Computed values

HSE06 hybrid DFT predicts that chromium atom replacing tungsten next to a missing sulfur atom in a free-standing 2H-WS2 monolayer (remark: a hybrid suits the metal reservoir poorly; a lower bound, as the guest's own compounds aren't counted; not checked against measurements) has an E_form of the neutral defect, W-rich, Cr reference: bcc bulk of 2.92 eV and an E_form of the neutral defect, S-rich, Cr reference: bcc bulk of 1.55 eV. HSE06 hybrid DFT gives N on Se's site in free-standing monolayer InSe (remark: not checked against measurements) a neutral defect formation energy referenced to N2 gas and solid Se of 3.29 eV. r²SCAN+rVV10 gives Zn on Sn's site in free-standing monolayer 1T-SnSe2 (remark: not checked against measurements) a formation energy when neutral (from hcp Zn and α-Sn) of 1.23 eV. HSE06 hybrid DFT predicts that Bi_Ga in free-standing monolayer GaS (remark: not checked against measurements) has an E_f^0 referenced to solid bismuth and solid gallium of 2.71 eV. HSE06 hybrid DFT predicts that Sn adatom on free-standing monolayer h-BN (remark: not checked against measurements) has an E_f^0 referenced to α-tin of 2.92 eV. HSE06 hybrid DFT predicts that Mg on Si's site in free-standing monolayer MoSi2N4 (remark: depends on the cell's size; not checked against measurements) has a formation energy when neutral (from hcp Mg and diamond-structure Si) of 3.33 eV. HSE06 hybrid DFT predicts that P substituting for Te in free-standing monolayer 2H-MoTe2 (remark: not checked against measurements) has a formation energy when neutral (from black P and solid Te) of 0.68 eV. HSE06 hybrid DFT predicts that free-standing 2H-MoSe2 monolayer with Mo replacing one Se atom and a neighbouring Se atom missing from the same plane (remark: not checked against measurements) has a formation energy when neutral (from bcc Mo and solid Se) of 7.27 eV, a neutral defect formation energy (Mo-rich) of 4.96 eV and a neutral defect formation energy (Se-rich) of 9.58 eV. rev-vdW-DF2 predicts that a vacancy of As in free-standing monolayer arsenene (buckled honeycomb) (remark: depends on the cell's size; not checked against measurements) has a ΔE_f (q = 0, solid As reference) of 1.78 eV and a formation energy when neutral (with As from the monolayer itself) of 1.90 eV. r²SCAN+rVV10 predicts that Nb on Mo's site in free-standing monolayer MoS2 (2H) under 2% biaxial tension (remark: a lower bound, as the guest's own compounds aren't counted; not checked against measurements) has an E_form of the neutral defect, Mo-rich, Nb reference: bcc bulk of -0.73 eV and an E_form of the neutral defect, S-rich, Nb reference: bcc bulk of -3.46 eV. rev-vdW-DF2 gives interstitial Ga inside the layer of free-standing monolayer GaTe (remark: the same atoms are lower as another defect; not checked against measurements) a ΔE_f (q = 0, solid Ga reference) of 1.70 eV, a neutral defect formation energy (Ga-rich) of 1.70 eV and a neutral defect formation energy (Te-rich) of 2.28 eV. HSE06 hybrid DFT predicts that O on Se's site beside O on Se's site in the same plane in free-standing monolayer 2H-WSe2 (remark: a lower bound, as the guest's own compounds aren't counted; not checked against measurements) has an E^f(q = 0) at the W-rich limit, O chemical potential set by gaseous O2 of -4.61 eV and an E^f(q = 0) at the Se-rich limit, O chemical potential set by gaseous O2 of -2.67 eV.